Computed values

formula  space group  case  method  result
Cu₃YS₃  P3̄1m, No. 162  300 K  r2SCAN meta-GGA  phonon thermal conductivity 1.4 W/m·K; lattice thermal conductivity κl in the absence of isotopic disorder 1.4 W/m·K; lattice contribution to the thermal conductivity with 100 nm grains 1.1 W/m·K; thermal diffusivity of the lattice 0.64 mm²/s; ρc_v 2.21 MJ/(m³ K); anharmonic phonon linewidth as a percentage of phonon frequency (weighted by heat capacity) 5.1
RbP₄N₇  Pnma, No. 62  -  r2SCAN meta-GGA  average LO phonon energy 93 meV
CdCN2  R-3m  Cd 3d core level, reference: cadmium, in space group 194  r2SCAN meta-GGA  core-level binding energy referenced to the VBM 404.18 eV; XPS chemical shift -1.02 eV; initial-state contribution to the core-level shift -2.72 eV; core-level shift due to final-state effects 1.70 eV
ZrHf₂N₂  R3̄m, No. 166  -  r2SCAN meta-GGA  Tc (μ* = 0.10) 0.40 K; Tc (μ* = 0.16) 0.00 K